Calculated properties

Calculations on GaYLi$_{2}$Te$_{4}$ (I$\bar{4}$, #82) with PBEsol yield a calculated band gap of 1.5 eV.